MgSe in F-43m, on the lattice of MgS by PBE => mean distance to the closest neighbouring atom 2.466 Å, average nearest-neighbor distance at the 4-coordinate Se site 2.466 Å
Ti2Ta2Al5Ni in P4mm by PET-OMat-S (machine-learned potential) => formation energy per atom -0.4 eV/atom
Sn5Si7 in Cm, +1% biaxial strain in the (001) plane by r²SCAN => distance from Si to its farthest first-shell neighbor 2.642 Å, εzz (z normal to the (001) plane) -0.473 %
Ta3W3C5 in Cm by MACE-MPA-0 (machine-learned potential) => formation energy per atom -0.3 eV/atom
WMo3S8 in Pmm2 by LDA (remark: doubtful) => conduction-band effective mass 0.73 m0
NiHI in P6_3/mmc by PBE (remark: doubtful) => N(E) within ~0.2 eV of EF 0.476 states/eV per atom
4H-Au in P63/mmc, started as P63/mmc by EAM (force field) => energy relative to fcc 0.53 meV per atom
In2AlGaSe6 in R3 by MACE-MPA-0 (machine-learned potential) => lowest zone-centre optic mode frequency (negative when imaginary) 31.58 1/cm
colquiriite-type LiCaGaF6 by PBE => average volume per atom 13 Å³/atom
BAl7N8 in Cm by PET-OMAD-S (machine-learned potential) => average volume per atom 10 Å³/atom
Sn2ZnS2Se in Imm2 by PBEsol => N(E) within ~0.2 eV of EF 0.156 states/eV per atom
GeSiCSn in P3m1, uniaxial strain ε = +1.2% along [0001] by PBEsol => average volume per atom 19 Å³/atom
Cd6SSe5 in P2/m by PBE (remark: doubtful) => N(E) within ~0.4 eV of EF 0.153 states/eV per atom
LaTiFe4Si4 in C2/m by SevenNet-0 (machine-learned potential) => bulk modulus 162 GPa
beta-LiAl, under 4 GPa by MS2 => average volume per atom 15 Å³/atom
MoSi2C3 in P6_3mc by PBEsol => length of lattice vector a 3.088 Å, unit-cell edge length c 16.13 Å, density 4.691 g/cc, mean distance to the closest neighbouring atom 1.906 Å